Computed values

compound	space group	functional	E<sub>onset</sub> (direct absorption, α = 1/μm) [eV]	calculated energy difference ΔE (absorption onset minus band gap) [eV]	E<sub>onset</sub> (direct absorption, α = 10/μm) [eV]	α<sub>direct</sub> at λ = 589 nm [per μm]	ideal PCE at 0.5 μm absorber thickness (direct transitions only) [%]
C<sub>12</sub>H<sub>8</sub>MnN<sub>4</sub>S<sub>2</sub>	C2/c, #15	r²SCAN+rVV10 shifted to the HSE06 gap	3.22	0.16	4.60	0.00	2.0
CdNpF6	R-3	r²SCAN shifted to the HSE06 gap	4.43	0.18	7.47	0.00	0.0